Computed values

ωB97M-V/SMD//B3LYP-D4 with no outer waters predicts that [Sb(C2H3O2)(OH)5]⁻ in aqueous solution (octahedral, singlet, ligand bound by 1 carboxyl O; ligand, in any protonation state: acetate) has an IAO partial charge of Sb of 2.38 e, an IAO-based charge of coordinated acetate of -0.61 e, a mean IAO partial charge on the OH ligands of -0.56 e and a highest IAO charge on any H atom of 0.398 e.